Computed values

Compound	Symmetry	System	Theory	Remark	Result
monoclinic HfO2	-	S_{O}-Nb_{Hf} complex, charge +1, on the O site with 3 Hf at 2.04 to 2.14 Å, atom: S with 1 Nb at 2.32 Å, 4 Hf at 2.41 to 3.19 Å and 9 O at 2.64 to 2.99 Å, part of the defect	r2SCAN ΔSCF	such values missed their lab check, which had only other elements	ΔE_B(S 2p) relative to S_O (q = 0) 0.49 eV; initial-state contribution to the S 2p core-level shift relative to substitutional S on the O site in charge state 0 0.64 eV; core-hole screening contribution to the S 2p binding-energy shift with respect to substitutional S_O with charge 0 -0.15 eV
low-cristobalite SiO2(101) (single-silanol coverage: 4.9 nm⁻²)	-	band of the bend of OH bonded to Ru (one mode per cell) at the reacting site after the step O-Ru(C5H5)* + H2O → O-Ru(OH)* + CpH (earlier: RuCp2 binds at O-H and loses Cp as CpH), 1.6 nm² cell	PBEsol	not checked against measurements; the product may have lower forms	IR intensity per cell with the field normal to the surface 59 km/mol
reaction Co(iPr-dad)2* → Co(iPr-dad)* + iPr-dad* on Co/Si-terminated CoSi(100) precovered with 15.4 Si per nm²	-	1.56 nm² cell, iPr-dad: 1,4-diisopropyl-1,4-diazabutadiene	optB88-vdW//rev-vdW-DF2	the same calculation in rev-vdW-DF2 missed its lab check on clean surfaces' barriers; the barrier may be far too high, as the path may not begin at the reactant's lowest pose; the surface itself rearranges; the layer is metastable; only an estimate, as no saddle converged	transition-state energy relative to the gas-phase reactant -2.13 eV
gas-phase ion-pair formation e⁻ + MnEt(CO)4 → Mn(CO)4⁻ + C2H5⁺ + e⁻	-	-	PBE0-D3(BJ)//ωB97X-D3(BJ)	not checked against measurements	thermodynamic energy threshold E_thr at 0 K 8.40 eV
amorphous In-Ga-Zn oxide (In:Ga:Zn = 1:3:6)	-	O atom (bonded to 1 Ga and 2 Zn; 2.85 Å from the defect) at an O vacancy with one H 2.9 Å away (charge -1; as H on metal; the missing O was bonded to 1 Ga and 2 Zn; the metals nearest to the vacant site are Ga at 1.5 Å, Zn at 1.7 Å, Zn at 1.8 Å, Zn at 2.7 Å and Ga at 3.3 Å)	r²SCAN	such values missed their lab check; a learned potential made the glass; metals trap two of the electrons, and in HSE06 such forms are almost never as stable as charge +1	oxygen-17 quadrupolar coupling C_Q 4.20 MHz; EFG asymmetry parameter η 0.46
ferroelectric o-phase (Pca21) Hf0.5Zr0.5O2 (001) layer between two grounded Mo (110) contacts	-	8 cation planes thick, ordered alloy, bcc Mo strained to fit the film, single domain, polarization counted from cubic fluorite, with Si in place of all the outermost cations at its top interface, polarized away from the top interface	RPBE on r2SCAN+rVV10 geometries	not checked against measurements	n-type Schottky barrier shift at the top interface with respect to the stoichiometric case 0.10 eV
amorphous Ga-Zn-O with Ga:Zn = 1:5	-	Ga atom (with a share of the trapped electrons; neighbours O at 1.88, 1.90 and 1.91 Å; nearest metal Ga at 2.55 Å; 1.47 Å from the defect) at an O vacancy (charge 0; the missing O was bonded to 2 Ga and 1 Zn; nearest metals Ga at 1.5 Å, Ga at 1.5 Å, Zn at 2.1 Å, Zn at 3.0 Å and Zn at 3.4 Å)	r²SCAN	a learned potential made the glass	Δn_s in the atomic sphere relative to the same atom without the defect 0.08
hydrogen-covered GaN(0001)	-	reaction SiH2Cl2(g) + H* → SiH2Cl* + HCl(g) (exchange with a surface group; the molecule's Cl atom bonds to the surface group's H atom, and the rest of the molecule stays on the surface) at a surface Ga atom, H on three top atoms in four, 1.05 nm² cell	ωB97M-V//r2SCAN+rVV10	not checked against measurements	E_ads of the unreacted molecule (negative = bound) -0.80 eV; E(separated products) − E(separated reactants) 0.69 eV; reaction energy ΔE, separated reactants → adsorbed products (before desorption) -0.15 eV; E_des of the gaseous product 0.84 eV
amorphous In-Ga-O with In:Ga = 2:1	-	O atom (bonded to 3 In; 3.43 Å from the defect) at an O vacancy (charge 0; the missing O was bonded to 4 In; nearest metals In at 1.7 Å, In at 1.9 Å, In at 2.3 Å, In at 2.4 Å and Ga at 3.5 Å)	LAK on r2SCAN geometries	such values missed their lab check; a learned potential made the glass; it may ionize in a larger cell	oxygen-17 quadrupolar coupling C_Q 2.43 MHz
4H-SiC substrate with its polar faces covered by nitrided SiO2	-	O atom (bonded to 2 Si at 1.58 to 1.69 Å with an angle of 145°; 2.3 Å from the defect's centre; 0.9 Å into the amorphous SiO2 from the interface at the C face (000-1) of 4H-SiC) at interstitial H (charge -1; 0.2 Å into the amorphous SiO2 from the interface at the C face (000-1) of 4H-SiC) in a stack	PBEsol ΔSCF on HSE06 geometries	atoms' shifts narrowly missed their lab check; one small model of the interface; atoms move off their sites	O 1s XPS peak shift toward higher binding energy from the average position inside the amorphous SiO2 before the defect is introduced -1.75 eV; initial-state contribution to the O 1s core-level shift relative to the mean line position inside defect-free amorphous SiO2 -1.18 eV; O 1s CLS, screening part (ref. mean line inside defect-free a-SiO2) -0.57 eV
gaseous SeMe(NHMe)	-	name: methyl(methylamido)selenium	binary-encounter-Bethe (BEB) theory on G0W0 levels//ωB97X-D3(BJ)	not checked against measurements	total EI cross section (70 eV) 13.5 Å²; total EI cross section (100 eV) 12.9 Å²; total EI cross section (200 eV) 9.93 Å²; total EI cross section (500 eV) 5.69 Å²; total EI cross section (1000 eV) 3.42 Å²
amorphous Si2N2O with 1.7 NH2, 3.4 OH and 3.4 NH per nm²	-	etch step (*NH)2(*O)Si(OH) + HF(g) → (*NH)2SiF(OH) + *OH (HF breaking the Si-O back bond), at the Si that starts bonded to O at 1.62, O at 1.66, N at 1.70 and N at 1.73 Å, whose 1.66 Å bond breaks, 1.18 nm² cell	r2SCAN+rVV10	its edge-sharing tetrahedra may be unusually reactive; one patch of a glass that a learned potential made; one site of one small amorphous model; the product has a lower form; the surface is metastable, as it has a lower form	change in zero-point energy from the separated reactants to the product 0.07 eV
amorphous Ga-Zn-O with Ga:Zn = 2:1	-	Ga atom (bonded to 5 O; to 4 O without the defect; 3.58 Å from the defect) at an O vacancy (charge +2; the missing O was bonded to 2 Ga and 1 Zn; nearest metals Ga at 1.9 Å, Ga at 2.2 Å, Zn at 2.5 Å, Ga at 3.4 Å and Ga at 3.5 Å)	r²SCAN	not checked against measurements; a learned potential made the glass; without the cell's charged background, about 0.2 eV higher per unit of positive charge; with the core hole its sign may differ	Ga 1s BE shift (initial state only) vs. mean Ga BE of the defect-free film 0.13 eV; initial-state Ga 1s core-level binding energy shift relative to the same atom in the defect-free structure 0.40 eV
H3PO4-induced splitting of the Si–N bond in a water-solvated silicon nitride cluster (SiF3-N(SiH3)2)	-	no further explicit waters, etchant at 1 mol/L, associative path	B3LYP-D4/C-PCM	this method missed its lab check; ωB97M-V's Si-N barriers are far below those from measured etch rates	Gibbs energy change at 25 °C on going from the structure at the foot of the ωB97M-V barrier to the one at its top 41.9 kJ mol⁻¹
the aqueous conversion of [Bi(C2H3O2)(OH)(H2O)4]⁺ (pentagonal pyramidal, singlet, ligand bound by 1 carboxyl O) to [Bi(C2H3O2)(OH)(H2O)2]⁺ (square pyramidal, singlet, ligand bound by 2 carboxyl O)	-	balanced by liquid water; ligand, in any protonation state: acetate	r2SCAN-D4/SMD//B3LYP-D4 with no outer waters	not checked against measurements	ΔG° at 25 °C -5.6 kJ mol⁻¹
amorphous In-Zn-O with In:Zn = 1:2	-	O atom (bonded to 1 In and 3 Zn; 3.27 Å from the defect) at an O vacancy (charge 0; the missing O was bonded to 1 In and 2 Zn; nearest metals Zn at 1.6 Å, Zn at 1.6 Å, In at 1.9 Å, Zn at 3.3 Å and Zn at 3.4 Å)	LAK on r2SCAN geometries	such values missed their lab check; a learned potential made the glass	oxygen-17 quadrupolar coupling C_Q -2.05 MHz
Cl-terminated Si0.5Ge0.5(100)-(2×1) surface with one Cl per dimer atom	-	etch step (*Si)GeCl3 + Cl(g) → *Si• + GeCl4(g) (Cl• breaking the last Ge-Si back bond, from the Ge side; once the site has reacted with 2 Cl2), at a site where one Ge atom starts bonded to Cl at 2.17, Cl at 2.17, Cl at 2.17, Si at 2.52 Å, 1.22 nm² cell	r2SCAN+rVV10	not checked against measurements; includes the strain of a crowded layer; its electronic state is in doubt; one random arrangement of the alloy	desorption energy (E_des) of the gas-phase product 0.33 eV
a free-standing (-111) film of 6 cation layers cut from monoclinic (P21/c) ZrO2	-	with 2 H2O taken up on each face, doped with 1 La for Zr and 1 interstitial H per 44 Å² cell, dopants in the outermost cation layer	LDA on r2SCAN+rVV10 geometries	the same calculation in r2SCAN+rVV10 missed its lab check	E_seg vs. slab center (negative favors segregation) -1.393 eV per La
amorphous In-Ga-O with In:Ga = 1:1	-	O atom (bonded to 3 In and 1 Ga at 1.87 to 2.35 Å), defect-free, quenched sample 5	r²SCAN	such values missed their lab check; a learned potential made the glass	oxygen-17 quadrupolar coupling C_Q -2.04 MHz; EFG asymmetry parameter η 0.74
Dy2O3	Ia-3	Re on Dy's site, on the 8a site with 6 O neighbours at a mean 2.28 Å	DD-RSH-CAM	-	nearest-neighbour Re–O distance, charge state +1 2.06 Å; off-center displacement of Re (charge state +1) 0.00 Å; nearest-neighbour Re–O distance, charge state 0 2.14 Å; off-center displacement of Re (charge state 0) 0.00 Å; nearest-neighbour Re–O distance, charge state -1 2.21 Å; off-center displacement of Re (charge state -1) 0.08 Å
gas-phase reaction WBr5 + N2H4 → W(NH2NH)Br4 + HBr	-	-	transition-state theory with Eckart tunneling on ωB97M-V//ωB97X-D3(BJ)	this method missed its lab check on rates; overstated, as the saddle lies below the reactants; strong spin-orbit coupling is left out	log₁₀ reaction probability per collision (100 °C, high-pressure limit) -2.8; log₁₀ reaction probability per collision (200 °C, high-pressure limit) -3.5; log₁₀ reaction probability per collision (300 °C, high-pressure limit) -3.9; log₁₀ reaction probability per collision (400 °C, high-pressure limit) -4.1
AlP (F-43m) with Be on 3.12% of the Al sites (7.6×10²⁰ cm⁻³)	-	periodic array of neutral dopants, at the undoped r2SCAN lattice, no spin-orbit coupling	HSE06 on r2SCAN geometries	not checked against measurements	ratio of doped to pristine band group velocity at the Fermi level, with supercell folding corrected for 1; unfolded spectral weight at the Fermi level 96 %; Be contribution to the band at the Fermi level 1.3 %; Fermi-surface band character from the original atom on the dopant site, before substitution 0.5 %
cubic NTi	Fm-3m	(100) cleavage with P replacing N atoms at the fracture plane, 2.79 P per nm² or 1 per 4 primitive cells of the plane, neutral cell, cut between atomic planes 2.12 Å apart, with Ti and N outermost on both sides	RPBE on rescaled r2SCAN geometries	not checked against measurements	change in relaxed work of separation per P atom (bulk-to-surface segregation energy, negative if embrittling) -3.28 eV; relative change in relaxed work of separation with respect to the pure crystal -70.5 %; energy per unit cross-sectional area to cleave into two relaxed surfaces 0.604 J m-2
lone V atom on a free-standing 1H-MoS2 sheet, one layer thick, with Nb substituting for one Mo	-	-	RPBE on r2SCAN+rVV10 geometries	the same calculation in r2SCAN+rVV10 missed its lab check	binding energy at the most stable site, relative to the free atom (positive = bound) 3.26 eV; ΔE_TS for atom permeation, referenced to the gas-phase atom 0.26 eV; most favorable site energy, adatom on the perfect sheet as reference -1.24 eV; ΔE_TS for passing through the sheet (ref. adatom on pristine sheet) 2.28 eV